DFT results

Task: estimate the LAK result for CaBi2O4 in C2/m (remark: doubtful: it includes the strain energy of another functional's geometry).
Answer: ΔHf -1.88 eV atom⁻¹

Q: What does rVV10 give for TaWS2Se2 in P3m1, #156?
A: The ΔHf is -0.79 eV atom⁻¹.

Task: estimate the HSE06 result for Pb6Se4S in C2, #5.
Answer: ΔHf -0.43 eV atom⁻¹

Q: What does HSE06 give for ScLaRu2Sn2 in P4mm, #99 (remark: doubtful: it includes the strain energy of another functional's geometry)?
A: The ΔHf is -0.66 eV atom⁻¹.